DFT-PBEsol predicts that L12 CeAl3 (111) (5.0 Å thick) (remark: doubtful) has an electronic density of states near the Fermi level (within about 0.2 eV) of 2.784 states/eV per atom. DFT (LDA) predicts that BC8 Ge has an electronic density of states near the Fermi level (within about 0.2 eV) of 0.198 states/eV per atom.